DFT results

* InGaZnO4 in P2/m, P on O's site, Ga and Zn ordered in rows, charge -1, on the O site with 1 Zn at 1.98 Å and 3 In at 2.15 to 2.17 Å, atom: Zn with 4 O at 2.00 to 2.10 Å and 1 P at 2.17 Å, 2.2 Å from the defect: r2SCAN ΔSCF (remark: such values missed their lab check, which had only other elements) core-level Zn 2p binding-energy shift (relative to the perfect crystal) -0.25 eV, initial-state part of the Zn 2p shift (relative to the perfect crystal) 0.39 eV, final-state (screening) part of the Zn 2p shift (relative to the perfect crystal) -0.64 eV